According to GW (G0W0 from PBE), SiGe3 [P-4m2] (-3% biaxial strain in the (001) plane) has a theoretical bandgap of 0.49 eV.
According to LDA, Nb3MoS4Se4 [Pm] has a theoretical bandgap of 0.00 eV.